| Compound | Symmetry | System | Functional | Result |
|---|---|---|---|---|
| TaAsO5 | P4/nmm | -1.2% uniaxial strain along [110] | PET-OMAD-S (machine-learned potential) | elastic strain energy 0.870 meV/atom; uniaxial tensile stress (negative in compression) -1.762 GPa |
| Li$_2$NaTaS$_4$ | No. 111 | +4.5% biaxial strain parallel to (001) | PBEsol | elastic strain energy 10.57 meV/atom; average in-plane stress (tensile positive) 1.102 GPa |
| rocksalt SrO | No. 225 | -1.2% biaxial strain parallel to (110) | r2SCAN | elastic strain energy 3.269 meV/atom; average in-plane stress (tensile positive) -2.380 GPa |
| ThTlInF$_6$ | No. 174 | -1.5% biaxial strain parallel to (0001) | PBEsol | elastic strain energy 2.372 meV/atom; average in-plane stress (tensile positive) -1.514 GPa |
| LiIrSe2 | R-3m, #166 | -1.5% (11-20) biaxial strain | PBEsol | elastic strain energy 2.878 meV/atom; average in-plane stress (tensile positive) -1.728 GPa |
| NaLiCuPS$_4$ | No. 82 | +1.6% biaxial strain parallel to (001) | r2SCAN | elastic strain energy 1.229 meV/atom; average in-plane stress (tensile positive) 0.623 GPa |
| zincblende CdSe | No. 216 | +1.5% [110] uniaxial strain | PBEsol | elastic strain energy 0.855 meV/atom; uniaxial tensile stress (negative in compression) 0.651 GPa |
| OsGa3 | P42/mnm | -2.4% biaxial strain in the (001) plane | r2SCAN | elastic strain energy 16.49 meV/atom; average in-plane stress (tensile positive) -6.415 GPa |